Relaxed structures from a DFT study of Ag on Mg's site in Mg3CdTe4 (P-43m)

They can include metastable forms and reference structures, such as a clean host or a free molecule. Learned potentials proposed many of the starting structures, and made any amorphous part.

A periodic cell (AgCd6Mg17Te24, charge -1), relaxed in HSE06:
48
Lattice="6.4584 -6.4584 6.4584 6.4584 -6.4584 -6.4584 6.4584 12.9167 0" pbc="T T T"
Te 8.101 -4.829 -4.83
Te 11.273 -1.632 -4.833
Te 8.092 1.623 -4.838
Te 11.285 4.827 -4.839
Mg 9.671 -6.444 -3.257
Ag 6.465 -3.225 -3.231
Mg 12.9 -3.224 -3.232
Mg 9.67 -0.013 -3.207
Mg 6.459 3.203 -3.229
Mg 12.917 3.242 -3.233
Mg 9.717 6.467 -3.206
Te 8.093 -8.093 -1.638
Te 11.272 -4.813 -1.641
Te 8.11 -1.63 -1.631
Te 14.553 -1.638 -1.639
Te 4.826 1.62 -1.635
Te 11.289 1.639 -1.634
Te 8.096 4.808 -1.641
Te 11.279 8.088 -1.634
Te 8.106 11.263 -1.643
Mg 9.71 -9.66 0.008
Cd 12.867 -6.481 0.009
Cd 6.434 -6.436 -0.031
Mg 3.256 -3.256 -0.013
Mg 9.665 -3.211 -0.01
Mg 16.147 -3.234 0.003
Cd 0.056 0.012 0.007
Cd 6.488 -0.034 -0.026
Cd 12.922 0.002 0.006
Mg 3.211 3.194 0.004
Mg 9.69 3.226 0.01
Cd 6.467 6.445 0
Te 11.276 -8.093 1.633
Te 8.086 -4.827 1.633
Te 4.827 -1.636 1.634
Te 11.293 -1.639 1.641
Te 8.085 1.641 1.64
Te 14.567 1.625 1.631
Te 11.292 4.815 1.641
Te 8.091 8.087 1.64
Mg 9.7 -6.477 3.199
Mg 6.459 -3.23 3.226
Mg 9.68 -0.007 3.224
Mg 12.931 3.218 3.226
Mg 9.7 6.459 3.23
Te 4.831 -4.832 4.83
Te 8.092 -1.63 4.826
Te 11.285 1.626 4.822

A periodic cell (AgCd6Mg17Te24, net moment 1 μB), relaxed in HSE06:
48
Lattice="6.4584 -6.4584 6.4584 6.4584 -6.4584 -6.4584 6.4584 12.9167 0" pbc="T T T"
Cd 6.473 -6.447 -6.39
Te 11.319 -1.629 -4.804
Te 8.095 1.663 -4.815
Te 11.287 4.786 -4.817
Te 8.139 -4.891 -4.741
Mg 9.738 0.049 -3.251
Mg 9.643 6.399 -3.266
Mg 9.763 -6.53 -3.226
Ag 6.479 -3.244 -3.247
Mg 12.969 3.227 -3.231
Te 8.11 -1.577 -1.73
Te 14.563 -1.638 -1.652
Te 11.24 8.064 -1.738
Te 11.301 -11.281 -1.596
Te 8.152 -8.124 -1.604
Te 11.305 -4.873 -1.597
Te 4.786 1.665 -1.602
Te 11.314 1.662 -1.635
Te 8.07 4.793 -1.641
Cd 6.458 -6.431 -0.098
Mg 3.249 -3.222 -0.071
Mg 9.654 -3.218 -0.082
Cd 6.478 -0.01 -0.07
Mg 16.153 -3.238 -0.019
Cd 12.906 -0.021 -0.017
Mg 9.688 3.227 0
Cd 6.471 6.462 -0.007
Cd 12.93 -6.495 0.08
Mg 3.209 3.226 0.087
Mg 16.173 3.198 0.08
Te 8.066 -4.802 1.575
Te 4.87 -1.668 1.58
Te 11.243 -1.649 1.597
Te 8.094 1.611 1.619
Te 14.511 1.612 1.641
Te 11.286 4.868 1.589
Te 8.132 8.102 1.602
Te 11.24 -8.059 1.753
Mg 6.463 -3.239 3.232
Mg 12.87 -3.231 3.22
Mg 9.671 -0.025 3.233
Mg 6.467 3.19 3.243
Mg 12.896 3.258 3.209
Mg 9.706 6.475 3.231
Mg 9.622 -6.385 3.259
Te 11.284 1.624 4.802
Te 14.519 4.851 4.826
Te 8.086 -1.657 4.866

A periodic cell (AgCd6Mg17Te24, charge +3), relaxed in HSE06:
48
Lattice="6.4584 -6.4584 6.4584 6.4584 -6.4584 -6.4584 6.4584 12.9167 0" pbc="T T T"
Cd 12.839 6.497 -6.367
Te 8.095 1.65 -4.781
Te 11.284 4.807 -4.772
Te 8.2 -4.883 -4.647
Ag 6.46 -3.24 -3.391
Mg 9.804 0.041 -3.326
Mg 9.572 6.416 -3.319
Mg 9.839 -6.609 -3.169
Mg 12.962 3.21 -3.229
Te 4.786 -4.778 -1.783
Te 8.126 -1.682 -1.791
Te 11.281 -11.242 -1.562
Te 8.119 -8.105 -1.605
Te 11.347 -4.928 -1.588
Te 14.57 -1.645 -1.645
Te 4.809 1.649 -1.602
Te 11.307 1.626 -1.632
Te 8.069 4.818 -1.639
Cd 6.456 -6.427 -0.111
Mg 9.714 -3.31 -0.064
Mg 3.2 -3.159 -0.057
Cd 6.47 -0.039 -0.114
Mg 16.153 -3.234 -0.008
Cd 12.921 -0.031 -0.017
Mg 9.687 3.224 -0.04
Cd 6.467 6.475 -0.012
Cd 12.999 -6.516 0.097
Mg 16.107 3.195 0.075
Mg 3.281 3.261 0.071
Te 8.024 -4.793 1.566
Te 4.901 -1.675 1.564
Te 11.237 -1.664 1.58
Te 8.126 1.554 1.58
Te 11.252 4.903 1.573
Te 8.134 8.117 1.592
Te 14.456 1.655 1.656
Te 4.923 4.793 1.666
Te 11.179 -8.036 1.82
Mg 12.869 -3.216 3.216
Mg 9.702 -0.044 3.244
Mg 6.52 3.142 3.247
Mg 12.855 3.306 3.235
Mg 9.682 6.501 3.243
Mg 9.546 -6.312 3.306
Mg 6.462 -3.232 3.252
Te 11.281 1.636 4.817
Te 8.027 -8.004 4.867
Te 8.101 -1.68 4.894

A periodic cell (AgCd6Mg17Te24, charge +2, net moment 3 μB), relaxed in HSE06:
48
Lattice="6.4584 -6.4584 6.4584 6.4584 -6.4584 -6.4584 6.4584 12.9167 0" pbc="T T T"
Te 8.098 -4.819 -4.801
Te 8.092 1.644 -4.804
Te 11.286 4.81 -4.802
Mg 9.743 0.02 -3.296
Mg 9.636 6.433 -3.291
Mg 9.723 -6.496 -3.178
Ag 6.454 -3.228 -3.223
Mg 12.93 3.203 -3.237
Te 8.113 -1.647 -1.661
Te 11.268 8.097 -1.656
Te 11.314 -4.863 -1.615
Te 14.567 -1.647 -1.637
Te 4.821 1.642 -1.62
Te 11.292 1.615 -1.636
Te 8.092 4.826 -1.636
Te 14.558 4.809 -1.624
Cd 6.496 -6.478 0
Cd 13.009 -6.463 0.002
Mg 9.729 -3.286 0.014
Mg 3.194 -3.177 0.012
Mg 16.151 -3.234 0
Cd 6.427 0.006 0.001
Cd 12.927 -0.022 -0.024
Cd 19.291 -0.005 0.005
Mg 9.693 3.222 -0.029
Mg 16.117 3.161 0.003
Mg 3.262 3.29 0.002
Cd 6.461 6.465 -0.022
Te 11.272 -8.093 1.648
Te 8.09 -4.831 1.619
Te 4.828 -1.633 1.624
Te 11.276 -1.633 1.613
Te 8.122 1.598 1.597
Te 11.259 4.853 1.596
Te 8.105 8.084 1.612
Te 14.499 1.646 1.651
Te 4.879 4.805 1.651
Mg 6.46 -3.233 3.229
Mg 12.906 -3.213 3.223
Mg 9.707 -0.005 3.229
Mg 6.506 3.189 3.229
Mg 12.869 3.261 3.23
Mg 9.677 6.46 3.226
Mg 9.655 -6.424 3.279
Te 8.063 -8.058 4.841
Te 4.819 -4.816 4.819
Te 8.104 -1.65 4.815
Te 11.279 1.637 4.826

A periodic cell (AgCd6Mg17Te24, charge +1), relaxed in HSE06:
48
Lattice="6.4584 -6.4584 6.4584 6.4584 -6.4584 -6.4584 6.4584 12.9167 0" pbc="T T T"
Cd 12.877 6.483 -6.346
Te 11.355 -1.63 -4.792
Te 8.095 1.676 -4.803
Te 11.282 4.776 -4.798
Te 8.155 -4.905 -4.643
Ag 6.457 -3.233 -3.274
Mg 9.797 0.092 -3.291
Mg 9.582 6.363 -3.291
Mg 9.827 -6.589 -3.185
Mg 12.989 3.221 -3.237
Te 8.139 -1.593 -1.815
Te 11.235 8.044 -1.808
Te 14.578 -1.626 -1.661
Te 11.299 -11.252 -1.563
Te 8.165 -8.132 -1.587
Te 11.354 -4.897 -1.607
Te 4.761 1.674 -1.582
Te 11.336 1.666 -1.63
Te 8.042 4.784 -1.637
Cd 6.455 -6.445 -0.114
Mg 9.676 -3.266 -0.112
Mg 3.244 -3.202 -0.104
Cd 6.474 -0.02 -0.115
Mg 16.151 -3.235 -0.029
Cd 12.911 -0.037 -0.017
Mg 9.688 3.226 -0.022
Cd 6.474 6.481 -0.012
Cd 12.962 -6.501 0.115
Mg 16.163 3.191 0.129
Mg 3.22 3.259 0.135
Te 4.891 -1.682 1.549
Te 8.034 -4.781 1.55
Te 11.219 -1.665 1.572
Te 8.117 1.567 1.583
Te 11.263 4.888 1.577
Te 8.156 8.116 1.578
Te 14.482 1.624 1.66
Te 11.218 -8.017 1.819
Mg 12.845 -3.228 3.215
Mg 9.674 -0.054 3.244
Mg 6.518 3.179 3.226
Mg 12.86 3.274 3.218
Mg 9.71 6.507 3.241
Mg 9.552 -6.332 3.289
Mg 6.461 -3.231 3.256
Te 11.269 1.618 4.8
Te 8.085 -1.673 4.897
Te 14.482 4.882 4.851

A periodic cell (AgCd6Mg17Te24, charge +1), relaxed in HSE06:
48
Lattice="6.4584 -6.4584 6.4584 6.4584 -6.4584 -6.4584 6.4584 12.9167 0" pbc="T T T"
Cd 12.868 6.493 -6.368
Te 8.093 1.658 -4.803
Te 11.285 4.793 -4.799
Te 8.188 -4.839 -4.707
Ag 6.46 -3.235 -3.279
Mg 9.778 0.063 -3.294
Mg 9.601 6.393 -3.289
Mg 9.807 -6.547 -3.186
Mg 12.968 3.217 -3.233
Te 8.169 -1.649 -1.739
Te 14.573 -1.632 -1.657
Te 11.211 8.103 -1.736
Te 11.292 -11.254 -1.581
Te 8.14 -8.112 -1.617
Te 11.357 -4.892 -1.6
Te 4.785 1.649 -1.616
Te 11.313 1.651 -1.633
Te 8.065 4.797 -1.636
Cd 6.477 -6.447 -0.082
Mg 9.716 -3.284 -0.051
Cd 6.447 -0.022 -0.081
Mg 3.204 -3.186 -0.048
Mg 16.149 -3.233 -0.024
Cd 12.906 -0.034 -0.021
Mg 9.689 3.226 -0.014
Cd 6.478 6.481 -0.02
Cd 12.97 -6.506 0.089
Mg 16.122 3.185 0.073
Mg 3.261 3.268 0.072
Te 8.053 -4.797 1.576
Te 4.869 -1.671 1.576
Te 11.244 -1.655 1.598
Te 8.108 1.57 1.581
Te 11.271 4.883 1.579
Te 8.132 8.108 1.602
Te 14.482 1.62 1.65
Te 4.899 4.832 1.652
Te 11.19 -8.081 1.756
Mg 6.461 -3.233 3.244
Mg 12.867 -3.224 3.22
Mg 9.673 -0.042 3.238
Mg 6.511 3.183 3.222
Mg 12.866 3.267 3.22
Mg 9.708 6.496 3.237
Mg 9.573 -6.374 3.281
Te 11.269 1.624 4.803
Te 8.09 -1.67 4.874
Te 14.479 4.881 4.858

A periodic cell (AgCd6Mg17Te24, charge +3), relaxed in DD-RSH-CAM:
48
Lattice="6.4584 -6.4584 6.4584 6.4584 -6.4584 -6.4584 6.4584 12.9167 0" pbc="T T T"
Cd 12.835 6.495 -6.368
Te 8.102 1.657 -4.778
Te 11.279 4.8 -4.768
Te 8.225 -4.884 -4.649
Ag 6.459 -3.24 -3.394
Mg 9.808 0.046 -3.33
Mg 9.567 6.411 -3.323
Mg 9.845 -6.614 -3.166
Mg 12.961 3.209 -3.23
Te 8.151 -1.679 -1.786
Te 11.219 8.135 -1.778
Te 14.573 -1.652 -1.65
Te 11.275 -11.239 -1.568
Te 8.124 -8.111 -1.611
Te 11.345 -4.922 -1.593
Te 11.304 1.631 -1.635
Te 4.806 1.657 -1.608
Te 8.071 4.812 -1.641
Cd 6.46 -6.43 -0.109
Mg 9.72 -3.314 -0.059
Mg 3.194 -3.156 -0.052
Cd 6.467 -0.036 -0.112
Mg 16.153 -3.234 -0.01
Cd 12.92 -0.033 -0.018
Mg 9.687 3.224 -0.041
Cd 6.466 6.475 -0.013
Cd 13.004 -6.513 0.095
Mg 16.102 3.19 0.071
Mg 3.287 3.265 0.067
Te 8.027 -4.787 1.571
Te 4.898 -1.682 1.569
Te 11.233 -1.667 1.586
Te 8.133 1.56 1.586
Te 11.245 4.896 1.58
Te 8.137 8.12 1.599
Te 14.459 1.658 1.66
Te 4.92 4.79 1.67
Te 11.154 -8.033 1.816
Mg 12.871 -3.215 3.214
Mg 9.703 -0.044 3.245
Mg 6.519 3.144 3.245
Mg 12.856 3.304 3.235
Mg 9.681 6.5 3.244
Mg 9.542 -6.307 3.309
Mg 6.461 -3.232 3.255
Te 11.276 1.641 4.812
Te 8.03 -8.008 4.861
Te 8.107 -1.683 4.888

A periodic cell (AgCd6Mg17Te24, charge +3), relaxed in DD-RSH-CAM:
48
Lattice="6.4584 -6.4584 6.4584 6.4584 -6.4584 -6.4584 6.4584 12.9167 0" pbc="T T T"
Te 8.117 1.655 -4.77
Te 11.271 4.78 -4.788
Te 8.175 -4.871 -4.736
Ag 6.439 -3.182 -3.413
Mg 9.775 0.013 -3.299
Mg 9.621 6.414 -3.34
Mg 9.796 -6.563 -3.166
Mg 12.933 3.201 -3.242
Te 4.816 -4.775 -1.738
Te 8.124 -1.71 -1.712
Te 11.27 -11.253 -1.594
Te 11.341 -4.911 -1.569
Te 14.58 -1.641 -1.636
Te 4.819 1.646 -1.61
Te 11.29 1.63 -1.635
Te 8.112 4.84 -1.634
Te 14.556 4.81 -1.63
Mg 3.209 -3.128 -0.053
Cd 6.456 -0.017 -0.054
Cd 6.471 -6.456 -0.048
Mg 9.73 -3.291 -0.014
Mg 16.155 -3.235 -0.006
Cd 12.891 -0.052 -0.046
Mg 16.043 3.136 0.002
Mg 9.692 3.225 -0.033
Cd 6.476 6.481 -0.033
Cd 13.069 -6.484 0.066
Cd 19.273 0.007 0.067
Mg 3.31 3.276 0.062
Te 11.083 -8.021 1.627
Te 8.056 -4.795 1.603
Te 4.87 -1.669 1.612
Te 11.26 -1.656 1.639
Te 8.126 1.562 1.591
Te 11.244 4.877 1.591
Te 8.16 8.133 1.601
Te 14.445 1.637 1.674
Te 4.94 4.811 1.688
Mg 12.91 -3.213 3.237
Mg 9.692 -0.028 3.247
Mg 6.543 3.15 3.244
Mg 12.843 3.295 3.234
Mg 9.693 6.484 3.235
Mg 9.563 -6.339 3.319
Mg 6.464 -3.239 3.255
Te 11.269 1.639 4.825
Te 8.124 -1.695 4.872
Te 14.481 4.89 4.856

A periodic cell (AgCd6Mg17Te24, charge +2, net moment 3 μB), relaxed in DD-RSH-CAM:
48
Lattice="6.4584 -6.4584 6.4584 6.4584 -6.4584 -6.4584 6.4584 12.9167 0" pbc="T T T"
Te 8.12 -4.831 -4.814
Te 11.337 -1.658 -4.804
Te 8.097 1.654 -4.801
Te 11.281 4.801 -4.798
Mg 9.751 0.028 -3.305
Mg 9.627 6.424 -3.301
Mg 9.731 -6.503 -3.169
Ag 6.453 -3.228 -3.223
Mg 12.93 3.2 -3.237
Te 11.314 -4.857 -1.619
Te 14.57 -1.652 -1.641
Te 8.137 -1.636 -1.647
Te 11.288 1.619 -1.638
Te 4.818 1.651 -1.624
Te 8.096 4.822 -1.637
Te 14.564 4.801 -1.629
Te 11.243 8.082 -1.641
Cd 6.504 -6.488 0.009
Cd 13.022 -6.455 -0.006
Mg 9.737 -3.294 0.023
Mg 3.185 -3.169 0.02
Mg 16.151 -3.234 -0.003
Cd 6.421 0.016 0.009
Cd 12.928 -0.024 -0.024
Cd 19.279 -0.013 -0.002
Mg 16.11 3.149 -0.003
Mg 9.693 3.222 -0.028
Mg 3.269 3.301 -0.004
Cd 6.459 6.466 -0.023
Te 11.249 -8.08 1.632
Te 8.094 -4.826 1.625
Te 4.824 -1.637 1.63
Te 11.271 -1.634 1.616
Te 8.128 1.603 1.602
Te 11.252 4.849 1.601
Te 8.11 8.085 1.616
Te 14.5 1.65 1.655
Mg 6.46 -3.233 3.232
Mg 12.907 -3.209 3.221
Mg 9.709 -0.004 3.229
Mg 6.509 3.192 3.228
Mg 12.866 3.259 3.23
Mg 9.675 6.458 3.227
Mg 9.649 -6.417 3.287
Te 8.065 -8.063 4.837
Te 4.813 -4.813 4.809
Te 8.11 -1.653 4.805
Te 11.274 1.641 4.821

A periodic cell (AgCd6Mg17Te24, charge +1, net moment 2 μB), relaxed in DD-RSH-CAM:
48
Lattice="6.4584 -6.4584 6.4584 6.4584 -6.4584 -6.4584 6.4584 12.9167 0" pbc="T T T"
Cd 6.413 -6.415 -6.398
Te 8.214 -4.82 -4.77
Te 8.108 1.636 -4.803
Te 11.274 4.821 -4.797
Ag 6.459 -3.245 -3.323
Mg 9.749 -0.001 -3.291
Mg 9.631 6.456 -3.283
Mg 9.765 -6.514 -3.193
Mg 12.913 3.209 -3.232
Te 8.166 -1.696 -1.683
Te 11.205 8.156 -1.676
Te 11.269 -11.26 -1.613
Te 11.335 -4.882 -1.602
Te 14.568 -1.652 -1.647
Te 4.833 1.636 -1.648
Te 11.276 1.618 -1.638
Te 8.102 4.827 -1.643
Te 14.553 4.818 -1.647
Cd 6.476 -6.432 -0.052
Mg 9.743 -3.297 0.012
Mg 3.172 -3.17 0.018
Mg 16.153 -3.231 -0.001
Cd 6.442 -0.035 -0.049
Cd 12.915 -0.026 -0.018
Mg 9.689 3.224 -0.019
Mg 16.09 3.195 0.009
Mg 3.295 3.254 0.005
Cd 6.471 6.471 -0.017
Cd 12.975 -6.51 0.058
Te 8.069 -4.808 1.616
Te 4.851 -1.661 1.621
Te 11.27 -1.647 1.626
Te 8.113 1.583 1.589
Te 14.491 1.648 1.642
Te 4.889 4.802 1.642
Te 11.264 4.87 1.587
Te 8.104 8.099 1.634
Te 11.17 -8.096 1.692
Mg 12.922 -3.216 3.218
Mg 9.693 -0.016 3.237
Mg 6.501 3.179 3.228
Mg 12.875 3.271 3.225
Mg 9.688 6.47 3.236
Mg 9.615 -6.406 3.272
Mg 6.461 -3.234 3.25
Te 8.113 -1.665 4.843
Te 11.275 1.642 4.814
Te 14.501 4.872 4.853

A periodic cell (AgCd6Mg17Te24, charge -1), relaxed in DD-RSH-CAM:
48
Lattice="6.4584 -6.4584 6.4584 6.4584 -6.4584 -6.4584 6.4584 12.9167 0" pbc="T T T"
Te 8.122 -4.839 -4.842
Te 11.27 -1.632 -4.83
Te 8.099 1.627 -4.836
Te 11.28 4.823 -4.837
Mg 9.678 -6.447 -3.259
Ag 6.463 -3.228 -3.23
Mg 12.9 -3.222 -3.233
Mg 9.675 -0.007 -3.206
Mg 6.463 3.204 -3.232
Mg 12.915 3.244 -3.233
Mg 9.709 6.46 -3.206
Te 8.095 -8.095 -1.647
Te 11.271 -4.807 -1.647
Te 8.131 -1.619 -1.619
Te 14.555 -1.64 -1.641
Te 4.827 1.627 -1.644
Te 11.288 1.648 -1.637
Te 8.095 4.801 -1.641
Te 11.254 8.072 -1.621
Te 8.109 11.257 -1.65
Mg 9.703 -9.66 0.003
Cd 12.871 -6.477 0.003
Mg 9.672 -3.21 -0.005
Mg 16.148 -3.234 0.002
Cd 0.054 0.009 0.004
Cd 6.487 -0.027 -0.022
Cd 12.918 0 0.003
Mg 3.218 3.195 0.001
Mg 9.69 3.225 0.01
Cd 6.467 6.445 -0.001
Cd 12.894 6.475 -0.024
Mg 9.708 9.66 -0.007
Te 11.255 -8.081 1.616
Te 8.089 -4.819 1.637
Te 4.828 -1.644 1.638
Te 11.292 -1.641 1.65
Te 8.091 1.647 1.649
Te 14.568 1.626 1.631
Te 11.287 4.806 1.649
Te 8.088 8.091 1.647
Mg 9.698 -6.473 3.199
Mg 6.458 -3.232 3.229
Mg 9.682 -0.005 3.227
Mg 12.933 3.214 3.226
Mg 9.698 6.458 3.229
Te 8.098 -1.636 4.822
Te 11.284 1.63 4.819
Te 11.281 8.087 4.826

A periodic cell (AgCd6Mg17Te24, net moment 1 μB), relaxed in DD-RSH-CAM:
48
Lattice="6.4584 -6.4584 6.4584 6.4584 -6.4584 -6.4584 6.4584 12.9167 0" pbc="T T T"
Cd 6.473 -6.452 -6.399
Te 11.31 -1.63 -4.803
Te 8.1 1.661 -4.818
Te 11.287 4.788 -4.82
Te 8.156 -4.893 -4.745
Mg 9.634 6.388 -3.266
Mg 9.768 -6.533 -3.227
Ag 6.478 -3.241 -3.247
Mg 9.744 0.058 -3.249
Mg 12.964 3.231 -3.232
Te 8.134 -1.578 -1.723
Te 14.567 -1.637 -1.652
Te 11.219 8.059 -1.736
Te 11.294 -11.279 -1.6
Te 8.151 -8.123 -1.614
Te 11.306 -4.861 -1.615
Te 4.79 1.666 -1.615
Te 11.315 1.669 -1.634
Te 8.066 4.787 -1.638
Cd 6.46 -6.441 -0.086
Mg 3.242 -3.22 -0.061
Mg 9.665 -3.221 -0.071
Cd 6.479 -0.004 -0.061
Mg 16.153 -3.236 -0.02
Cd 12.906 -0.022 -0.016
Mg 9.686 3.226 0
Cd 6.47 6.462 -0.006
Cd 12.935 -6.489 0.069
Mg 3.216 3.226 0.079
Mg 16.163 3.196 0.069
Te 8.067 -4.795 1.584
Te 4.869 -1.674 1.587
Te 11.245 -1.65 1.61
Te 8.1 1.619 1.629
Te 14.521 1.615 1.646
Te 11.279 4.856 1.602
Te 8.13 8.106 1.611
Te 11.218 -8.054 1.734
Mg 6.462 -3.238 3.24
Mg 12.876 -3.233 3.217
Mg 9.672 -0.024 3.236
Mg 6.472 3.203 3.237
Mg 12.893 3.246 3.21
Mg 9.704 6.477 3.232
Mg 9.615 -6.385 3.262
Te 11.278 1.626 4.804
Te 14.522 4.833 4.816
Te 8.092 -1.659 4.861

A periodic cell (AgCd6Mg17Te24, charge +1), relaxed in DD-RSH-CAM:
48
Lattice="6.4584 -6.4584 6.4584 6.4584 -6.4584 -6.4584 6.4584 12.9167 0" pbc="T T T"
Cd 12.872 6.474 -6.354
Te 11.352 -1.629 -4.79
Te 8.099 1.682 -4.801
Te 11.278 4.77 -4.797
Te 8.176 -4.913 -4.644
Ag 6.458 -3.234 -3.274
Mg 9.802 0.101 -3.296
Mg 9.576 6.354 -3.295
Mg 9.837 -6.595 -3.179
Mg 12.988 3.221 -3.235
Te 8.156 -1.584 -1.813
Te 11.217 8.038 -1.808
Te 14.578 -1.631 -1.661
Te 11.293 -11.25 -1.569
Te 8.169 -8.133 -1.591
Te 11.347 -4.886 -1.612
Te 4.759 1.675 -1.586
Te 11.332 1.672 -1.633
Te 8.044 4.777 -1.637
Cd 6.457 -6.454 -0.105
Mg 9.681 -3.265 -0.103
Mg 3.239 -3.203 -0.099
Cd 6.47 -0.011 -0.105
Mg 16.15 -3.235 -0.031
Cd 12.909 -0.035 -0.018
Mg 9.688 3.226 -0.019
Cd 6.475 6.481 -0.014
Cd 12.967 -6.492 0.106
Mg 16.157 3.186 0.125
Mg 3.227 3.264 0.129
Te 8.037 -4.777 1.552
Te 4.888 -1.689 1.55
Te 11.219 -1.666 1.578
Te 8.118 1.576 1.588
Te 11.261 4.878 1.583
Te 8.158 8.119 1.585
Te 14.486 1.624 1.664
Te 11.199 -8.008 1.82
Mg 12.846 -3.229 3.215
Mg 9.673 -0.049 3.241
Mg 6.518 3.183 3.223
Mg 12.859 3.268 3.219
Mg 9.708 6.502 3.24
Mg 9.545 -6.324 3.295
Mg 6.461 -3.231 3.255
Te 11.265 1.621 4.798
Te 14.49 4.874 4.845
Te 8.091 -1.675 4.89

A periodic cell (AgCd6Mg17Te24, charge +1), relaxed in DD-RSH-CAM:
48
Lattice="6.4584 -6.4584 6.4584 6.4584 -6.4584 -6.4584 6.4584 12.9167 0" pbc="T T T"
Cd 12.864 6.498 -6.37
Te 8.099 1.657 -4.799
Te 11.279 4.795 -4.794
Te 8.216 -4.821 -4.734
Ag 6.459 -3.235 -3.269
Mg 9.779 0.058 -3.292
Mg 9.601 6.397 -3.286
Mg 9.803 -6.535 -3.186
Mg 12.96 3.217 -3.234
Te 8.203 -1.66 -1.713
Te 14.578 -1.637 -1.661
Te 11.179 8.113 -1.711
Te 11.284 -11.252 -1.593
Te 8.133 -8.109 -1.634
Te 11.359 -4.887 -1.603
Te 4.791 1.645 -1.632
Te 11.306 1.655 -1.634
Te 8.072 4.794 -1.638
Cd 6.481 -6.443 -0.077
Cd 6.442 -0.026 -0.076
Mg 9.731 -3.291 -0.033
Mg 3.19 -3.18 -0.03
Mg 16.15 -3.233 -0.022
Cd 12.904 -0.035 -0.023
Mg 9.689 3.226 -0.012
Cd 6.48 6.482 -0.022
Cd 12.974 -6.509 0.087
Mg 16.103 3.179 0.052
Mg 3.279 3.274 0.051
Te 8.061 -4.797 1.587
Te 4.861 -1.671 1.588
Te 11.247 -1.656 1.611
Te 8.11 1.574 1.584
Te 11.269 4.879 1.583
Te 8.129 8.109 1.615
Te 11.161 -8.098 1.725
Te 14.483 1.622 1.653
Te 4.897 4.83 1.654
Mg 6.461 -3.233 3.244
Mg 12.876 -3.224 3.22
Mg 9.673 -0.038 3.237
Mg 6.511 3.185 3.221
Mg 12.866 3.266 3.219
Mg 9.707 6.492 3.236
Mg 9.577 -6.387 3.279
Te 11.264 1.629 4.8
Te 8.097 -1.672 4.863
Te 14.478 4.877 4.856

A periodic cell (AgCd6Mg17Te24, charge +3, net moment 2 μB), relaxed in DD-RSH-CAM with forces of up to 0.15 eV/Å left:
48
Lattice="6.4584 -6.4584 6.4584 6.4584 -6.4584 -6.4584 6.4584 12.9167 0" pbc="T T T"
Te 8.075 1.666 -4.785
Te 11.177 4.815 -4.676
Te 8.544 -4.509 -4.409
Ag 6.084 -3.556 -3.602
Mg 9.963 0.227 -3.524
Mg 12.886 3.235 -3.154
Mg 9.508 6.487 -3.223
Mg 13.128 -3.305 -3.06
Mg 9.883 -6.604 -2.968
Te 8.709 -2.38 -2.654
Te 4.821 1.605 -1.707
Te 11.199 -11.124 -1.628
Te 14.639 -1.562 -1.587
Te 11.26 1.615 -1.593
Te 8.014 4.802 -1.608
Te 14.479 4.873 -1.589
Te 11.078 8.172 -1.644
Te 11.564 -5.02 -1.511
Cd 18.86 -0.246 -0.234
Mg 9.871 -3.456 -0.051
Mg 3.44 3.335 -0.085
Cd 12.825 6.538 -0.051
Cd 6.54 6.613 -0.052
Mg 16.125 -3.223 0.035
Cd 12.893 -0.049 0.011
Mg 9.685 3.277 -0.02
Mg 9.553 9.809 0.013
Mg 15.961 3.212 0.055
Cd 13.056 -6.664 0.222
Cd 6.127 0.385 0.387
Te 8.028 -4.737 1.533
Te 11.198 -1.675 1.575
Te 11.215 4.917 1.603
Te 11.055 -8.062 1.712
Te 4.808 -1.669 1.655
Te 8.207 1.63 1.66
Te 14.406 1.648 1.671
Te 5.05 4.747 1.705
Te 8.068 8.188 1.671
Mg 12.872 -3.174 3.193
Mg 12.809 3.293 3.207
Mg 9.668 6.55 3.214
Mg 9.476 -6.348 3.252
Mg 6.503 -3.199 3.256
Mg 9.719 -0.053 3.276
Te 11.237 1.662 4.84
Te 14.421 4.917 4.849
Te 8.146 -1.689 4.883

A periodic cell (AgCd6Mg17Te24, charge +2, net moment 1 μB), relaxed in DD-RSH-CAM:
48
Lattice="6.4584 -6.4584 6.4584 6.4584 -6.4584 -6.4584 6.4584 12.9167 0" pbc="T T T"
Te 8.168 -4.869 -4.759
Te 8.115 1.661 -4.775
Te 11.293 4.777 -4.788
Ag 6.448 -3.176 -3.377
Mg 9.773 0.02 -3.302
Mg 9.646 6.419 -3.321
Mg 9.782 -6.551 -3.159
Mg 12.953 3.179 -3.235
Te 4.838 -4.78 -1.713
Te 8.131 -1.674 -1.68
Te 11.281 -11.267 -1.612
Te 11.329 -4.883 -1.589
Te 14.582 -1.645 -1.645
Te 11.292 1.62 -1.635
Te 4.822 1.653 -1.616
Te 8.123 4.835 -1.633
Te 14.563 4.802 -1.627
Cd 6.484 -6.474 -0.017
Cd 13.067 -6.458 0.033
Mg 9.736 -3.281 0.013
Mg 16.157 -3.236 -0.012
Mg 3.22 -3.149 -0.008
Cd 6.435 0.001 -0.011
Cd 12.915 -0.038 -0.023
Cd 19.284 -0.015 0.038
Mg 16.07 3.129 0.006
Mg 9.701 3.222 -0.015
Mg 3.297 3.288 0.045
Cd 6.482 6.478 -0.018
Te 11.111 -7.994 1.6
Te 8.06 -4.794 1.603
Te 4.861 -1.657 1.624
Te 11.271 -1.651 1.624
Te 8.133 1.585 1.6
Te 11.266 4.856 1.603
Te 8.152 8.104 1.597
Te 14.486 1.627 1.664
Te 4.911 4.805 1.666
Mg 12.91 -3.197 3.238
Mg 9.703 -0.025 3.239
Mg 6.532 3.178 3.239
Mg 12.867 3.26 3.235
Mg 9.698 6.475 3.234
Mg 9.578 -6.345 3.312
Mg 6.464 -3.233 3.258
Te 8.058 -8.051 4.846
Te 8.125 -1.678 4.849
Te 11.276 1.63 4.819
